crystal, symmetry, system, theory, remark, result
Sc2TiZnN, "P4/mmm, No. 123", -, PBEsol+DMFT, -, largest lasting moment of a d shell in the paramagnet 0.198 μB; largest instantaneous moment of a d shell 1.624 μB; mass enhancement of the quasiparticles 1.167
CoAg4Cu3, P3m1, -, PBEsol+DMFT, -, largest lasting moment of a d shell in the paramagnet 1.432 μB; largest instantaneous moment of a d shell 1.768 μB; mass enhancement of the quasiparticles 3.722
HfTiVTe6, P3m1, -, PBEsol+DMFT, -, largest lasting moment of a d shell in the paramagnet 1.466 μB; largest instantaneous moment of a d shell 2.294 μB; mass enhancement of the quasiparticles 2.100
VPd5, "Cmmm, No. 65", "-2.4% equibiaxial strain in (100), other strain components zero", PBEsol+DMFT, -, largest lasting moment of a d shell in the paramagnet 0.937 μB; largest instantaneous moment of a d shell 2.098 μB; mass enhancement of the quasiparticles 1.572
Sr2CuO2Cl2, "I4/mmm, No. 139", uniaxially strained by +3% along [110], PBEsol+DMFT, -, largest lasting moment of a d shell in the paramagnet 0.828 μB; largest instantaneous moment of a d shell 0.928 μB
Co2PtPd, "Pmmm, No. 47", -, PBEsol+DMFT, -, largest lasting moment of a d shell in the paramagnet 1.557 μB; largest instantaneous moment of a d shell 1.883 μB; mass enhancement of the quasiparticles 4.302
Mn2IrNi3Ga2, P-4m2, -, PBEsol+DMFT, -, largest lasting moment of a d shell in the paramagnet 3.411 μB; largest instantaneous moment of a d shell 3.595 μB
MoGeO4, I41md, -, PBEsol+DMFT, -, largest lasting moment of a d shell in the paramagnet 1.711 μB; largest instantaneous moment of a d shell 2.149 μB
Fe4AlSi3, "P4/mmm, No. 123", -, PBEsol+DMFT, -, largest lasting moment of a d shell in the paramagnet 0.082 μB; largest instantaneous moment of a d shell 1.552 μB; mass enhancement of the quasiparticles 1.261
ScNbMnFe, P4/nmm, -, PBEsol+DMFT, -, largest lasting moment of a d shell in the paramagnet 0.469 μB; largest instantaneous moment of a d shell 1.927 μB; mass enhancement of the quasiparticles 1.433
VNi6Ge6, "P6/mmm, No. 191", cell parameters taken from HfNi6Ge6, PBEsol+DMFT, -, largest lasting moment of a d shell in the paramagnet 1.649 μB; largest instantaneous moment of a d shell 2.439 μB; mass enhancement of the quasiparticles 2.160
Mn3Sn2Se2, "R-3m, No. 166", -, PBEsol+DMFT, -, largest lasting moment of a d shell in the paramagnet 2.422 μB; largest instantaneous moment of a d shell 2.903 μB
Co3Ag4Cu5, P3m1, -, PBEsol+DMFT, -, largest lasting moment of a d shell in the paramagnet 1.424 μB; largest instantaneous moment of a d shell 1.801 μB; mass enhancement of the quasiparticles 2.825
Rb2MnBr4, "Fmmm, No. 69", uniaxially strained by -2% along [001], PBEsol+DMFT, -, largest lasting moment of a d shell in the paramagnet 4.852 μB; largest instantaneous moment of a d shell 4.867 μB
VO, "F-43m, No. 216", -, PBEsol+DMFT, not the ground state, largest lasting moment of a d shell in the paramagnet 2.291 μB; largest instantaneous moment of a d shell 2.586 μB
V2Zr3S3Se7, P3m1, -, PBEsol+DMFT, -, largest lasting moment of a d shell in the paramagnet 1.252 μB; largest instantaneous moment of a d shell 2.023 μB; mass enhancement of the quasiparticles 2.110